DFT results

RPA+ on HSE06's orbitals gives As migration by the interstitial mechanism in Si (diamond-cubic, charge +1) (remark: In r2SCAN a form with the displaced host atom further from the guest, or the host further rearranged, lies up to 0.1 eV below the lowest compact form; In this method r2SCAN's two structures are level within 0.03 eV, so they probably aren't its own minimum and saddle, and its own barrier may be higher) an energy barrier for migration in three dimensions of 0.00 eV.

r2SCAN with HSE06 band edges predicts that Mg on Bi's site in BiMgVO5 (space group P21/c) has an ε(0/1-) − Ev of 1.14 eV and an Ec − ε(0/1-) of 3.26 eV.

DFT (r2SCAN) predicts that Ru as a dilute alloying solute in fcc copper (remark: it replaces Cu) has a solution energy E_sol (elemental solute reference) of 1.07 eV, a dissolution energy at saturation of 1.07 eV, a change in volume on solute incorporation of 3.0 Å³ per solute atom and an E_bind of the solute with its most strongly bound neighboring vacancy of -0.14 eV.

DFT (r2SCAN) gives the CrB-type PrNi (110) surface (Pr-terminated, with Ni beneath) an E_surf of 1.18 J/m².

r2SCAN+rVV10 gives the WMoSe4 (010) surface (space group Cmm2) (terminated by 2 Se, with WMo beneath) a cleavage energy Ecl of 22.3 meV/Å^2 and a directionally averaged tensile surface stress of 0.1 N/m.

r2SCAN+rVV10 with HSE06 band edges gives Ga-site Si in chalcopyrite copper gallium telluride (remark: further charges may be stable) an ε(1+/1-) − Ev of 1.04 eV and an Ec − ε(1+/1-) of 0.36 eV.

DFT (r2SCAN) predicts that the L12 hafnium trialuminide (100) surface (space group Pm-3m) (HfAl-terminated, with 2 Al beneath and, on the other side, terminated by 2 Al, with HfAl beneath) has a mean surface excess energy per unit area of 1.57 J/m² and a tensile surface stress averaged over both faces and all in-plane directions of 2.4 N/m.

hybrid DFT (HSE06) predicts that O-site F in Y6WO12 (space group R-3) (site 18f at 0.03 0.22 0.4) has an ε(1+/0) − Ev of 3.55 eV and an Ec − ε(1+/0) of 0.98 eV.

r2SCAN+rVV10 predicts that Pd3PtTe8 (space group C2/m) has an electron affinity (EA) of a single layer of 4.52 eV, a geometric thickness of one layer (without vdW radii) of 2.81 Å, a monolayer strain on release from the crystal of -2.2 %, an interlayer spacing in the crystal of 5.19 Å and a shortest distance between atoms in adjacent layers of 3.35 Å.

r2SCAN with HSE06 band edges predicts that Ba-site K in barium carbonate (BaCO3) (space group Pmmn) (remark: further charges may be stable) has a number of singly occupied orbitals in the 0 charge state of 1 and a number of singly occupied orbitals in the -1 charge state of 0.00.

r2SCAN with HSE06 band edges predicts that S on B's site in AgBS2 (space group R3c) has a number of singly occupied orbitals in the +1 charge state of 0.00, a number of singly occupied orbitals in the 0 charge state of 1 and a number of singly occupied orbitals in the -1 charge state of 0.00.

DFT (r2SCAN) predicts that O-site C complexed with Zr-site Hf in m-zirconia has a metastable ε(5+/4+) − Ev of 1.00 eV, a metastable ε(3+/2+) − Ev of 2.26 eV, a metastable ε(2+/1+) − Ev of 2.12 eV, a metastable ε(1+/0) − Ev of 2.44 eV, a metastable ε(0/1-) − Ev of 2.09 eV and a metastable ε(1-/2-) − Ev of 2.15 eV.

r2SCAN with HSE06 band edges gives Ge-site Sb in CaGe(BO3)2 (space group R-3) an ε(1+/1-) − Ev of 4.45 eV and an Ec − ε(1+/1-) of 2.25 eV.

r2SCAN+rVV10 gives the Sr2ZrTe4 (010) surface (space group Pbam) (Sr-terminated, with Te beneath, from the bulk band edges) an electron affinity (EA) of 4.20 eV.

r2SCAN with HSE06 band edges gives O-site N in Au3ScO6 (space group P-1) (site 2i at 0.32 0.65 0.67, in equilibrium with the phases into which the crystal would decompose) a charge-state +1 formation energy (EF at the VB maximum) of 3.57 eV, a charge-state 0 formation energy (EF at the VB maximum) of 3.87 eV and a charge-state -1 formation energy (EF at the VB maximum) of 5.92 eV.

DFT (r2SCAN) predicts that the η-carbide-type Ti4Ir2O (110) surface (Ti2Ir-terminated, with TiO beneath) has a WF of 3.84 eV.

hybrid DFT (HSE06) gives Ga on Si's site next to P on C's site in 4H-SiC (space group P63mc) a total magnetisation (charge state 0) of 0 μ_B.

r2SCAN with HSE06 band edges gives O-site F in SrY2Si3O10 (space group P-1) (site 2i at 0.03 0.71 0.04, in the growth that favours it most) a formation energy (EF = Eg/2) of 0.09 eV.

r2SCAN+U gives a neutral O monovacancy in CrVO4-type iron phosphate (site 8f at 0 0.24 0.05, O-rich) a formation energy of 4.51 eV.

Measurements on CdSiAs2 (chalcopyrite, I-42d) find an electron affinity of 3.85 eV. hybrid DFT (HSE06) gives the chalcopyrite cadmium silicon arsenide (110) surface (As-terminated, with CdSi beneath, from the bulk band edges) an electron affinity (EA) of 3.87 eV.

DD-RSH-CAM predicts that a H monovacancy in NH4ScAs2O7 (space group P21/c) (site 4e at 0.3 0.2 0.12) (remark: further charges may be stable; The perfect crystal gains by a distortion that a defect or a carrier set off in another calculation, so it is probably unstable at 0 K, and these numbers are for the undistorted form) has an ε(0/1-) − Ev of 4.26 eV and an Ec − ε(0/1-) of 4.26 eV.

hybrid DFT (HSE06) predicts that Al-site B complexed with Al-site Ca in wurtzite aluminum nitride has a total magnetisation (charge state +1) of 2 μ_B, a total magnetisation (charge state 0) of 1 μ_B and a total magnetisation (charge state -1) of 0 μ_B.

hybrid DFT (HSE06) gives Ti-site Mn in thulium titanate (Tm2Ti2O7) (space group Fd-3m) (remark: 4f levels left out) an ε(1-/2-) − Ev of 3.21 eV and an Ec − ε(1-/2-) of 1.20 eV.

DFT (r2SCAN) predicts that a dilute Sr solute in MoP (space group P-6m2) (remark: it replaces Mo; with a chemical potential of -1.16 eV for the replaced atom) has a solution energy E_sol (elemental solute reference) of 2.39 eV.